Sr2RhSe3F (P21/m) | r²SCAN | mass per unit volume 5.11 g cm⁻³ | signed distance to the hull of all other phases (positive above) 159 meV/atom | atomisation energy per atom 4.45 eV/atom
Sr2Ca3O5 (P2_1/m) | r²SCAN | mass per unit volume 4.12 g cm⁻³ | signed distance to the hull of all other phases (positive above) 27 meV/atom | atomisation energy per atom 5.50 eV/atom
InGa3S6 (Pc) | r²SCAN+rVV10 | volume 22.3 Å^3/atom
magnesium metaborate (MgB2O4) (C2/c) | r²SCAN | B0 139 GPa
NiCoMnMo4B7N7SeS7Cl6 (P3) | HSE | calculated direct band gap 1.31 eV
Sr2Ge2Si (Cmmm) | r²SCAN | E_form -0.56 eV/atom
ferric phosphate (FePO4) (I4_1/amd) | r²SCAN+U | total magnetic moment per atom 0.00 μB per atom
Hg3P2I2 (R-3m) | r²SCAN+rVV10 | shear elastic modulus 12 GPa | tensile modulus 33 GPa
GeMoO4 (P21/c) | r²SCAN | volume 10.3 Å^3/atom
Nb7C2 (Cmc2_1) | r²SCAN | total magnetic moment per atom 0.00 μB per atom
Ag3SbO3 (P-31m) | r²SCAN+rVV10 | calculated band gap Eg 0.00 eV
BiP2O6F (P2_1/c) | r²SCAN+rVV10 | E_form -2.26 eV/atom
Ge3MoO9 (P1) | HSE | calculated band gap Eg 4.43 eV
CaNiScO4 (C2/c) | r²SCAN+U | volume 13.0 Å^3/atom
SrAg2SnO4 (P2/c) | r²SCAN | mass per unit volume 6.14 g cm⁻³ | signed distance to the hull of all other phases (positive above) 48 meV/atom | atomisation energy per atom 4.33 eV/atom
Ni3GaAs3 (Pmn21) | r²SCAN+rVV10 | volume 14.5 Å^3/atom
Y2TiO5 (P21/m) | r²SCAN+rVV10 | volume 13.2 Å^3/atom
Bi2S6O21 (P-1) | r²SCAN+rVV10 | total magnetic moment per atom 0.00 μB per atom
SrTcO3 (Pm-3m), u: 3.0, double counting: following, bands: pbesol, kelvin: 600 | PBEsol+DMFT at 600 K with U = 3 eV | magnetic-ion PDOS normalized to the total DOS at the poorer DMFT gap edge (0 when the gap is absent or determined by a wide band) 75 %
Y2Mn2Te5 (C2/m) | r²SCAN+rVV10 | E_form -1.14 eV/atom
magnesium scandium sulfide (MgSc2S4) (C2/m) | r²SCAN | B0 84 GPa
Ta3C (P-1) | r²SCAN | volume 15.0 Å^3/atom
CuTiO2(TeO3) (P-1) | r²SCAN+rVV10 (remark: the magnetic order is undecided) | total magnetic moment per atom 0.12 μB per atom
BaTi2PdAs4 (Pbcm) | r²SCAN | volume 21.9 Å^3/atom
AlMo(BO3)2 (Pnn2) | r²SCAN+U | mass per unit volume 4.16 g cm⁻³ | signed distance to the hull of all other phases (positive above) 105 meV/atom
Cu2ZrO5 (C2/m) | r²SCAN | total magnetic moment per atom 0.00 μB per atom
CoPd5Ge3 (Amm2) | r²SCAN | volume 14.7 Å^3/atom
V2FeB2 (P4/mbm) | r²SCAN | volume 9.4 Å^3/atom
SrScRhS4 (P21/m) | r²SCAN | mass per unit volume 3.82 g cm⁻³ | signed distance to the hull of all other phases (positive above) 39 meV/atom | atomisation energy per atom 4.99 eV/atom
Hf3CdB4 (P3m1) | r²SCAN | shear elastic modulus 115.8 GPa | tensile modulus 283 GPa
Ti8C (100) surface (Fm-3m) | r²SCAN | surface energy γ 1.78 J m⁻²
BaC (C2/m) | r²SCAN | E_form -0.08 eV/atom